r²SCAN gives an O atom (of a hydroxyl; neighbours In at 2.08 Å (which has 4 O), In at 2.15 Å (5 O); H at 0.981 Å; 0.98 Å from the defect) at an O vacancy holding two H (charge +2; as one H on metal and a hydroxyl; the missing O was bonded to 4 In; nearest metals In at 2.3 Å, In at 2.3 Å, In at 2.3 Å, In at 2.6 Å and Ga at 3.6 Å) in low-density amorphous structure of InGaZnO₄ at 5.53 grams per cubic centimetre (remark: such values missed their lab check; a learned potential made the glass; the sign means little, as η is near 1) a ¹⁷O quadrupolar coupling constant C_Q of 6.30 MHz and an electric field gradient asymmetry parameter of 0.82.
LAK on r²SCAN geometries gives an O atom (bonded to 3 In and 1 Zn; 3.26 Å from the defect) at interstitial H (charge -1; as a hydroxyl; nearest metals In at 2.5 Å, Zn at 2.7 Å, Zn at 2.7 Å, Zn at 2.7 Å and Zn at 2.7 Å) in amorphous multicomponent oxide with In, Ga and Zn cations in a mole ratio of 1:1:4 (remark: such values missed their lab check; a learned potential made the glass; metals trap two of the electrons, and in HSE06 such forms are almost never as stable as charge +1; includes a lasting rearrangement of the glass) a ¹⁷O quadrupolar coupling constant C_Q of -1.55 MHz.
r²SCAN with semicore states gives an O atom (bonded to 1 In, 1 Ga and 1 Zn at 1.82 to 2.07 Å) in amorphous multicomponent oxide with In, Ga and Zn cations in a mole ratio of 1:3:2 (defect-free, melt-quenched sample 7) (remark: such values missed their lab check; a learned potential made the glass; the sign means little, as η is near 1) a ¹⁷O quadrupolar coupling constant C_Q of 3.90 MHz.